Calculated properties

PBEsol on HSE06 geometries gives a substitutional germanium impurity at the gallium site next to a missing gallium atom (GeGa–VGa) in β-Ga₂O₃ (space group C2/m, No. 12) (charge 0, spin 1, on the Ga site with 4 O at a mean 1.84 Å and the Ga site with 4 O at a mean 1.84 Å, about C2h symmetry, nucleus: Ga with 4 O at 1.83 to 1.88 Å, 3.25 Å from the atom with the most spin, mean of 4 alike) a quadrupole coupling eQVzz/h of ⁶⁹Ga of 14.6 MHz and a net spin on the atom (in its Voronoi cell) of -0.001 electrons.
PBEsol on HSE06 geometries gives a substitutional iron impurity at the gallium site (FeGa) in wurtzite GaN (charge -1, spin 2, about Cs symmetry, nucleus: Ga with 4 N at 1.92 to 1.96 Å, 3.15 Å from the atom with the most spin) (remark: not a gapped ground state in this method) a quadrupole coupling eQVzz/h of ⁶⁹Ga of -9.58 MHz and a net spin on the atom (in its Voronoi cell) of 0.009 electrons.
r2SCAN on HSE06 geometries predicts that a substitutional aluminum impurity at the gallium site next to a missing zinc atom (AlGa–VZn) in ZnGaInO₄ (space group P2/m, No. 10) (Ga and Zn ordered in rows, charge -1, spin 1/2, about C1 symmetry, nucleus: Ga with 4 O at 1.83 to 1.89 Å, 2.39 Å from the atom with the most spin) (remark: this charge is never the stable one) has a quadrupole coupling eQVzz/h of ⁶⁹Ga of -19.1 MHz and a net spin on the atom (in its Voronoi cell) of -0.006 electrons.